First-principles data

Q: What does r2SCAN+rVV10 give for a Mo atom (in C10H24MoN3; bonded to 3 N, and to 2 O of the surface) of the adsorbed product of the step O-H* + Mo(NtBu)2(NMe2)2 → O-Mo(NtBu)2(NMe2)* + HNMe2 on hydroxylated monoclinic HfO2 (-111) facet with 2.3 terminal OH and 2.3 μ-OH groups per nm² (adsorbed at an areal density of 0.76/nm²) (remark: the product may have lower forms)?
A: The smallest bonded Mo–N distance is 1.74 Å, the longest Mo-N bond distance is 2.09 Å, the minimum Mo–O bond distance to the substrate is 1.86 Å, the Mo-O bond length to surface (max) is 2.20 Å and the vertical position with respect to the top non-H surface atom prior to adsorption is 0.8 Å.